Measurements on O3 Pb2 (monoclinic, P21/c) at ambient pressure find a density of 9.95 g/cm³. O3 Pb2 [No. 14] (under 16 GPa) was studied in r²SCAN, where its a-axis lattice constant equals 7.256 Å, its b-axis lattice constant equals 5.477 Å, its unit cell dimension c equals 7.522 Å, its calculated density equals 11.19 g/cm³, its mean nearest-neighbour distance equals 2.131 Å and its shortest Pb nearest-neighbour distance equals 2.062 Å.
Cu2InCoSe4 [I-42m] was studied in HSE06, where its theoretical band gap equals 0.0 eV.